Computed values

Compound; Space group; System; Functional; Remark; Calculated smallest direct gap [eV]
HgBa2S3; Pnma; -; vdW-DF2; -; 1.376
C4H6N2Se2Ge; Pmmn; -; HSE06+D3; -; 4.282
C10H2F4O2S; P-1; -; HSE06+D3(BJ); -; 4.321
C12H12N2Te2; P-1; -; DFT-LDA; -; 1.337
Cu3AsS3Se; Cm; -2.25% biaxial strain in the (010) plane; HSE06 hybrid DFT; doubtful; 0.729
In2Sc2Al3N7; I4/mmm; +1.5% biaxial strain in the (001) plane; B1WC; -; 1.887
Hg3BeS4; P-43m; -; HSE06 hybrid DFT; -; 1.519
ordered RbMg0.5Cd0.5F3; Fm-3m; +1% biaxial strain in the (001) plane; r2SCANh; -; 6.857
CdZn3Se3Te; Imm2; -; B3PW91; -; 1.765
wolframite indium tantalate; P2/c; -; mBEEF; -; 4.343
LaAgSeSO8; P3m1; +1.2% biaxial strain in the (0001) plane; HSEsol; -; 4.859
In8Al2P8BiSb; Pm; -2% biaxial strain in the (010) plane; HSE06 hybrid DFT; -; 0.611